Q: What does DFT (r2SCAN) give for chalcopyrite CuAlTe2?
A: The Frohlich coupling (hole) is 0.23 and the Frohlich coupling (electron) is 0.14.

Task: estimate the DFT (r2SCAN) result for BaGa2Se4 in Cccm.
Answer: Frohlich coupling (hole) 1.9 and Frohlich coupling (electron) 1.1

Task: estimate the DFT (r2SCAN) result for GeSi3 in P-4m2.
Answer: Frohlich coupling (hole) 0.00037 and Frohlich coupling (electron) 0.00039

Q: What does DFT (r2SCAN) give for Sr2SnS4 in Ama2?
A: The Frohlich coupling (hole) is 3.6 and the Frohlich coupling (electron) is 1.9.

Task: estimate the DFT (r2SCAN) result for Sc2TeSe2 in Immm.
Answer: Frohlich coupling (hole) 0.57 and Frohlich coupling (electron) 0.79

Task: estimate the DFT (r2SCAN) result for RbNbTe2 in P-6m2.
Answer: Frohlich coupling (hole) 0.25 and Frohlich coupling (electron) 0.38

Task: estimate the DFT (r2SCAN) result for ZnSnAsP in I2_12_12_1.
Answer: Frohlich coupling (hole) 0.17 and Frohlich coupling (electron) 0.064

Q: What does DFT (r2SCAN) give for SrTiO3 in P2_1/m?
A: The Frohlich coupling (hole) is 4.9 and the Frohlich coupling (electron) is 7.0.

Q: What does DFT (r2SCAN) give for AgCu2PS4 in Pmn21?
A: The Frohlich coupling (hole) is 0.45 and the Frohlich coupling (electron) is 0.26.

Q: What does DFT (r2SCAN) give for SrTaSbO6 in P-31c?
A: The Frohlich coupling (hole) is 7.4 and the Frohlich coupling (electron) is 3.5.

Q: What does DFT (r2SCAN) give for Ga3AlN4 in Pm?
A: The Frohlich coupling (hole) is 1.4 and the Frohlich coupling (electron) is 0.51.

Q: What does DFT (r2SCAN) give for CaMg2As2 in P-3m1?
A: The Frohlich coupling (hole) is 0.78 and the Frohlich coupling (electron) is 0.90.

Task: estimate the DFT (r2SCAN) result for rock-salt PbTe in Fm-3m.
Answer: Frohlich coupling (hole) 0.43 and Frohlich coupling (electron) 0.47

Q: What does DFT (r2SCAN) give for Al8SbAs7 in F-43m?
A: The Frohlich coupling (hole) is 0.26 and the Frohlich coupling (electron) is 0.19.

Task: estimate the DFT (r2SCAN) result for HgCd3S4 in P-43m.
Answer: Frohlich coupling (hole) 1.5 and Frohlich coupling (electron) 0.60

Q: What does DFT (r2SCAN) give for half-Heusler TiPtSn?
A: The Frohlich coupling (hole) is 0.33 and the Frohlich coupling (electron) is 0.23.